First-principles data

Within rMS-RPBEl, neutral antisite Te on the As sublattice in La₂AsTe in R-3m, No. 166 (28-atom cell) is found to have an average DOS within approximately ±0.4 eV of the Fermi level of 0.427 states/eV per atom.
Ti6Ga2C in P-62m was studied in HSE06, where its average DOS within approximately ±0.4 eV of the Fermi level equals 0.473 states/eV per atom.
Within PBEsol, a neutral vacant Mo site (next to 1 Mo and 7 Ta) in Ta₁₃Mo₃ in Amm2, No. 38 (32-atom cell) is found to have an average DOS within approximately ±0.4 eV of the Fermi level of 1.119 states/eV per atom.
La₂HfRuAs₂O₂ in P-4m2, No. 115 was studied in TM, where its average DOS within approximately ±0.4 eV of the Fermi level equals 0.270 states/eV per atom.
Within PBEsol, Ni₂AlSi₃ in C222₁, No. 20 is found to have an average DOS within approximately ±0.4 eV of the Fermi level of 0.206 states/eV per atom.
Within PBEsol, a neutral vacant Pt site (site 1 of 5) in ScPt₁₂Sn₃ in P4/mmm, No. 123 (32-atom cell) is found to have an average DOS within approximately ±0.4 eV of the Fermi level of 0.438 states/eV per atom.
Within r2SCAN+SOC, Pd2Au3Cu in C2/m is found to have an average DOS within approximately ±0.4 eV of the Fermi level of 0.425 states/eV per atom.
Within r²SCAN, Na substituting for Zr in Zr2InN in P63/mmc (1 in 16) is found to have an average DOS within approximately ±0.4 eV of the Fermi level of 0.349 states/eV per atom.
A W atom occupying a Ti lattice site in Ti₃Se₄ in P6₃/m, No. 176 (1 in 12) was studied in rev-vdW-DF2 (remark: doubtful: the average over energy may be far from the value at the Fermi level itself, and can even change the other way), where its average DOS within approximately ±0.4 eV of the Fermi level equals 0.621 states/eV per atom.
Within r2SCAN+rVV10+SOC, Cu substituting for Ru (next to 1 In, 7 Nb and 6 Ru) in Nb3Ru4In in R-3m (1 in 16) is found to have an average DOS within approximately ±0.4 eV of the Fermi level of 0.698 states/eV per atom.
Hf₂Zr₆AsP₇ in Fmm2, No. 42 (close pair) was studied in HSE06, where its average DOS within approximately ±0.4 eV of the Fermi level equals 0.370 states/eV per atom.
Within LDA, N substituting for B in α-MoB2 in P6/mmm (1 in 16) is found to have an average DOS within approximately ±0.4 eV of the Fermi level of 0.374 states/eV per atom.
Sc5SiSeS3 in Cm was studied in PBEsol, where its average DOS within approximately ±0.4 eV of the Fermi level equals 0.418 states/eV per atom, its isotropic shear modulus μ (Hill approximation) equals 59.44 GPa, its aggregate Young's modulus Y (VRH) equals 148.2 GPa, its enthalpy of mixing ΔH_mix from the I4/m end members Sc₅SiSe₄ and Sc₅SiS₄ equals 7.284 meV atom⁻¹, its polycrystalline Poisson's ratio ν (Hill average) equals 0.247 and its vL (polycrystal) equals 6.717 km/s.
Ti2V2Si3 in C2/m was studied in SG4, where its average DOS within approximately ±0.4 eV of the Fermi level equals 0.653 states/eV per atom.
La₂YBiTe₂ in C2, No. 5 was studied in PBEsol, where its average DOS within approximately ±0.4 eV of the Fermi level equals 0.575 states/eV per atom, its isotropic shear modulus μ (Hill approximation) equals 28.03 GPa, its aggregate Young's modulus Y (VRH) equals 72.84 GPa, its enthalpy of mixing ΔH_mix from the Immm end members Y₃BiTe₂ and La₃BiTe₂ equals 9.803 meV atom⁻¹, its polycrystalline Poisson's ratio ν (Hill average) equals 0.299 and its vL (polycrystal) equals 3.690 km/s.
Within PBEsol, Au substituting for Pt in SrMg2PtSi in I4mm (1 in 5) is found to have an average DOS within approximately ±0.4 eV of the Fermi level of 0.435 states/eV per atom.
Within r²SCAN, a Pt atom occupying a Ni lattice site in Ti₂MnIr₂NiAl₂ in P-4m2, No. 115 (1 in 4) is found to have an average DOS within approximately ±0.4 eV of the Fermi level of 0.362 states/eV per atom.
Within r2SCAN+SOC, Ta₉ReSi₁₇ in C2, No. 5 is found to have an average DOS within approximately ±0.4 eV of the Fermi level of 0.332 states/eV per atom.
Pd₄Cu in I4/mmm, No. 139 was studied in r²SCAN, where its average DOS within approximately ±0.4 eV of the Fermi level equals 1.435 states/eV per atom.
Co substituting for As in Ag3AsO4 in P-43n (1 in 4) was studied in r2SCAN+rVV10, where its average DOS within approximately ±0.4 eV of the Fermi level equals 0.292 states/eV per atom, its spin polarization around the Fermi energy equals -9.51 %, its M_tot per cell equals 5.974 Bohr magnetons and its maximum site-projected spin moment equals 2.964 Bohr magnetons.
A Pd atom occupying an Au lattice site in MgAuCu₂ in I4/mmm, No. 139 (11.1% Pd) was studied in HSE06, where its average DOS within approximately ±0.4 eV of the Fermi level equals 0.238 states/eV per atom.
Within TASK, FePdSb₄ in P2₁/c, No. 14 is found to have an average DOS within approximately ±0.4 eV of the Fermi level of 0.529 states/eV per atom.
Within vdW-DF2, neutral antisite Hf on the Ta sublattice in a sheet of Hf₂TaSe₆ (36-atom cell) is found to have an average DOS within approximately ±0.4 eV of the Fermi level of 0.355 states/eV per atom.
TaMoS₂Se₂ in P3m1, No. 156 was studied in r²SCAN, where its average DOS within approximately ±0.4 eV of the Fermi level equals 0.338 states/eV per atom.
Within HISS, a neutral vacant In site in PdAu₂In in P4/mmm, No. 123 (32-atom cell) is found to have an average DOS within approximately ±0.4 eV of the Fermi level of 0.285 states/eV per atom.
Within r2SCAN-L, a neutral vacant Ta site in K₃TiTa₂O₉ in P-3m1, No. 164 (30-atom cell) (remark: doubtful: the cell, or its vacuum, may be too small for this result) is found to have an average DOS within approximately ±0.4 eV of the Fermi level of 0.395 states/eV per atom.
Within r²SCAN, a neutral vacant Cu site (site 4 of 4) in Mg₃YCu₈ in Cm, No. 8 (36-atom cell) is found to have an average DOS within approximately ±0.4 eV of the Fermi level of 0.441 states/eV per atom.
Within r²SCAN, a neutral vacant C site (site 1 of 2) in Zr₈In₂C₃N₃ in P-3m1, No. 164 (48-atom cell) is found to have an average DOS within approximately ±0.4 eV of the Fermi level of 0.313 states/eV per atom.
Sc₂Cu₄Al₅Ga in Cmmm, No. 65 was studied in PBEsol, where its average DOS within approximately ±0.4 eV of the Fermi level equals 0.307 states/eV per atom, its isotropic shear modulus μ (Hill approximation) equals 75.28 GPa, its aggregate Young's modulus Y (VRH) equals 183.8 GPa, its highest Γ-point phonon frequency of the simulation cell equals 524.3 cm^-1, its enthalpy of mixing ΔH_mix from the P6/mmm end members ScCu₂Al₃ and ScCu₂Ga₃ equals -6.904 meV atom⁻¹ and its polycrystalline Poisson's ratio ν (Hill average) equals 0.221.
A neutral vacant Rh site (site 1 of 3) in Ti₄Rh₅Cu in P4/mmm, No. 123 (40-atom cell) was studied in HSEsol, where its average DOS within approximately ±0.4 eV of the Fermi level equals 0.484 states/eV per atom.
Within HSE06, a K atom occupying a Ti lattice site in gamma-CuTi-type TiAg (1 in 16) is found to have an average DOS within approximately ±0.4 eV of the Fermi level of 0.371 states/eV per atom.
A Cu atom occupying a Mn lattice site in MnIn₂S₂Se₂ in Cm, No. 8 (1 in 4) was studied in r²SCAN, where its average DOS within approximately ±0.4 eV of the Fermi level equals 0.176 states/eV per atom, its spin polarization around the Fermi energy equals 42.48 %, its M_tot per cell equals 4.116 Bohr magnetons and its maximum site-projected spin moment equals 4.175 Bohr magnetons.